crystal	symmetry	case	functional	result
zinc-blende indium arsenide	F-43m	Au replacing In	r²SCAN+rVV10	shortest Au–As bond length, q = -1 2.51 angstrom; displacement of Au from the lattice site in charge state -1 0.01 angstrom
CuAu-ordered GaAlAs2	P-4m2	interstitial Au, an ordered alloy	DD-RSH-CAM	shortest Au–As bond length, q = +1 2.53 angstrom; shortest Au–As bond length, q = -1 2.42 angstrom